Calculated properties

| crystal | space group | case | method | remark | result |
|---|---|---|---|---|---|
| NaCl-type CaTe | - | +2% axial strain along [001] at fixed cross-section | GGA-PBEsol | - | elastic strain energy 3.248 meV/atom; uniaxial stress (+ tensile, − compressive) 1.654 GPa |
| K<sub>4</sub>SrSe<sub>2</sub>F<sub>2</sub> | P4/mmm, No. 123 | - | LDA | - | V/N 32 Å^3/atom |
| Pb2ZrTiO6 | I4/m | -1% biaxial strain in the (110) plane | GGA-PBEsol | - | directional harmonic mean hole mass ⟨1/m<sub>h</sub>*⟩⁻¹ 0.624 m₀; elastic strain energy 3.170 meV/atom; average of the two in-plane principal stresses (tension taken as positive) -3.689 GPa |
| Ge<sub>2</sub>SiN<sub>4</sub> | Cc, No. 9 | (100)-plane biaxial strain: +3% | GGA-PBEsol | doubtful | directional harmonic mean hole mass ⟨1/m<sub>h</sub>*⟩⁻¹ 1.335 m₀; elastic strain energy 23.89 meV/atom |
| B2 CoAl | Pm-3m, No. 221 | at 10 GPa | r²SCAN | - | V/N 11 Å^3/atom |
| AuAlPBr | R3m, No. 160 | - | rev-vdW-DF2 | - | D(E) averaged from about 0.2 eV below to about 0.2 eV above E<sub>F</sub> 0.281 states/eV per atom; mean Fermi velocity ⟨v<sub>F</sub>⟩ 4.318 10⁵ m/s |
| K<sub>3</sub>AgCr<sub>2</sub>O<sub>8</sub> | P-3m1, No. 164 | at the lattice parameters of K<sub>3</sub>NaCr<sub>2</sub>O<sub>8</sub> | GGA-PBE | without LO-TO splitting | top zone-centre optical mode 957 cm-1 |
| LuNbO4 | P-4m2 | - | GGA-PBEsol | - | V/N 11 Å^3/atom |